{"compound": "Ge4Se3S", "space_group": "P-1", "system": "Hf on Ge's site, an ordered alloy, on the 2i site with 1 S + 2 Se neighbours at a mean 2.53 Å", "method": "DD-RSH-CAM", "distance from the Hf atom to its nearest neighbour, S (charge +2) [Å]": 2.60, "displacement of the Hf atom from the lattice site (charge +2) [Å]": 0.72, "distance from the Hf atom to its nearest neighbour, S (charge +1) [Å]": 2.50, "displacement of the Hf atom from the lattice site (charge +1) [Å]": 0.44, "distance from the Hf atom to its nearest neighbour, S (charge 0) [Å]": 2.45, "displacement of the Hf atom from the lattice site (charge 0) [Å]": 0.67}